Computed values

r2SCAN+U gives tetragonal MnGeO$_{4}$ [I4$_{1}$md] a volume of 9 Å³ per atom.